{"formula": "Ba2TiRuO6", "sg": "Fm-3m", "case": "started as I4/m", "xc": "PBEsol", "remark": "doubtful: it includes the strain energy of another functional's geometry", "E_form [eV atom⁻¹]": -2.6}
{"formula": "Hg₆SSe₅", "sg": "R3", "xc": "r2SCAN", "E_form [eV atom⁻¹]": -0.2}
{"formula": "MgZnSn2O6", "sg": "R3", "xc": "SevenNet-l3i5 (machine-learned potential)", "E_form [eV atom⁻¹]": -1.8}
{"formula": "NbYO₄", "sg": "P4̄m2", "xc": "PBEsol", "E_form [eV atom⁻¹]": -3.0}
{"formula": "Al₂InBSb₄", "sg": "R3m", "xc": "PBEsol", "remark": "doubtful: it includes the strain energy of another functional's geometry", "E_form [eV atom⁻¹]": 0.2}
{"formula": "NbBiTe₄", "sg": "P6̄m2", "xc": "PBE", "remark": "doubtful: it includes the strain energy of another functional's geometry", "E_form [eV atom⁻¹]": -0.1}
{"formula": "SnGePb₆", "sg": "Amm2", "xc": "MACE-MPA-0 (machine-learned potential)", "remark": "doubtful: it relaxed to a cell whose proportions differ from the given one's by over 8%", "E_form [eV atom⁻¹]": 0.1}
{"formula": "SnTiMoSe6", "sg": "Cm", "xc": "LAK", "remark": "doubtful: it includes the strain energy of another functional's geometry", "E_form [eV atom⁻¹]": -0.6}
{"formula": "Ti₂TaNbSi₄", "sg": "Pmm2", "xc": "PBEsol", "E_form [eV atom⁻¹]": -0.5}
{"formula": "Sc₂YN₃", "sg": "P3̄m1", "xc": "r2SCAN", "remark": "doubtful: it includes the strain energy of another functional's geometry", "E_form [eV atom⁻¹]": -2.1}
{"formula": "Sr4Nb2O9", "sg": "P-3m1", "xc": "MACE-MPA-0 (machine-learned potential)", "E_form [eV atom⁻¹]": -3.0}
{"formula": "zinc-blende ZrC", "sg": "F4̄3m", "xc": "PET-OMat-S (machine-learned potential)", "E_form [eV atom⁻¹]": -0.3, "observed": "ZrC (Fm-3m): formation enthalpy -207.1 kJ/mol (298 K)"}
{"formula": "WHfO₅", "sg": "Pc", "xc": "LDA", "remark": "doubtful: it includes the strain energy of another functional's geometry", "E_form [eV atom⁻¹]": -2.9}
{"formula": "TiSn₂SiO₈", "sg": "Cmm2", "xc": "MACE-MPA-0 (machine-learned potential)", "E_form [eV atom⁻¹]": -2.3}
{"formula": "V₃IrO₈", "sg": "C2/m", "xc": "r2SCAN", "E_form [eV atom⁻¹]": -2.2}
{"formula": "ScGaAl2N4", "sg": "Pm", "xc": "PBE", "remark": "doubtful: it includes the strain energy of another functional's geometry", "E_form [eV atom⁻¹]": -1.2}
{"formula": "orthorhombic-I HfO₂", "xc": "PBEsol", "E_form [eV atom⁻¹]": -3.7, "observed": "HfO2 (monoclinic, P21/c): formation enthalpy -1144.7 kJ/mol (298 K)"}
{"formula": "Cr₄HfC₅", "sg": "R3̄m", "xc": "PET-OMat-S (machine-learned potential)", "E_form [eV atom⁻¹]": 0.0}
{"formula": "Ga₄P₂AsSb", "sg": "Pmm2", "xc": "PBE", "E_form [eV atom⁻¹]": -0.3}
{"formula": "MoSnLi₂O₆", "sg": "R3", "xc": "PBE", "remark": "doubtful: it includes the strain energy of another functional's geometry", "E_form [eV atom⁻¹]": -1.9}
{"formula": "Sr₃BaF₈", "sg": "Pm3̄m", "xc": "PET-MAD-S 1.6 (machine-learned potential)", "E_form [eV atom⁻¹]": -4.3}
{"formula": "TiCdAs₂", "sg": "R3m", "xc": "PET-OMAD-S (machine-learned potential)", "E_form [eV atom⁻¹]": -0.1}
{"formula": "MgLi₆I₈", "sg": "Fm3̄m", "xc": "MS2", "E_form [eV atom⁻¹]": -1.3}
{"formula": "NbTaSe₅", "sg": "I4mm", "xc": "PBEsol", "E_form [eV atom⁻¹]": -0.2}